Simulation summary

compound  system  theory  remark  non-specularity 1 − p of electron scattering (0 if specular)  one surface's contribution to (ρ − ρ_0)d in a thick film, averaged over all current directions [μΩ cm nm]  resistivity increase due to surface scattering times film thickness, per surface, for thick films carrying current along [1-10] [μΩ cm nm]  resistivity increase due to surface scattering times film thickness, per surface, for thick films carrying current along [001] [μΩ cm nm]
fluorite PtAl2(110) with 16.2 O atoms per nm², deposited at random and annealed  mean of 2 samples, 148 Å² surface cell  r2SCAN + Boltzmann transport  this method missed its lab check on pure metals  0.860  12.51  12.09  12.93